DFT results

We ran r2SCAN+SOC on the (101) face of B11 TiAg (P4/nmm) (13.5 Å thin film) (remark: doubtful: it includes the strain energy of another functional's geometry) and found that its surface energy σ is 1.83 J/m².

We ran DFT-HSE06 on Ni incorporated on the Ge sublattice (Ni_Ge) in β-germanium nitride (substitution level 1/18) (remark: doubtful: it includes the strain energy of another functional's geometry) and found that its substitutional energy is 3.81 eV.

We ran DFT-r2SCAN on the (010) face of VGaO3 (Cmcm) (18.1 Å thin film) (remark: not the ground state; doubtful: the cells may be in different spin or electronic states, so their differences needn't come from the stated change) and found that its surface energy σ is 1.05 J/m².

When Hf substituting for Ca in CaAg2Sn (Pmmn) (1 in 8) is calculated with DFT-PBEsol, the lattice constant a is 4.902 Å, the length of lattice vector b is 6.643 Å, the lattice parameter c is 5.073 Å, the mean dopant–neighbour distance over the 12 closest atoms is 3.024 Å and the per-atom volume change ΔV/V_0 is -2.292 %.